Within LAK ΔSCF on r2SCAN geometries, an added O atom (bonded to 1 Hf at 2.04 Å and 3 Ti at 2.13 to 2.15 Å; 1.2 Å outside the electrode's outer plane that the polarization points towards) at interstitial O (1.2 Å outside the electrode's outer plane that the polarization points towards) in a stack of TiN(111)/orthorhombic Hf0.5Zr0.5O2/TiN(111) stack with 5.6 additional O atoms per nm² (remark: atoms' shifts narrowly missed their lab check; one small model of the interface; the oxide has a head-to-head domain wall; includes a wider rearrangement of the stack; atoms move off their sites; the shift's zero is unsure by a few tenths of an eV) is found to have a ΔBE O 1s vs. the mean reference line at 3 to 5.5 Å from the metal in pristine o-Hf0.5Zr0.5O2 of -0.34 eV.
The reaction O-H* + GeBr4 → O-GeBr3* + HBr (first ligand exchange) on hydroxylated monoclinic HfO2(-111) surface bearing 2.3 terminal OH and 2.3 bridging OH per nm² (1.31 nm² cell) was studied in rev-vdW-DF2//r2SCAN+rVV10 (remark: r2SCAN+rVV10 missed its lab check on barriers; other bonds change too), where its activation energy (from an intermediate) equals 0.71 eV, its energy of the transition state with respect to the infinitely separated reactants equals -0.45 eV, its E_a,rev from an intermediate equals 0.90 eV and its effective barrier with desorption included (largest climb from any state to a later one along the reaction path) equals 1.16 eV.